{"formula": "RhMgSi3", "sg": "Imm2", "xc": "r2SCAN", "g(E_F) [per eV per atom]": 0.23}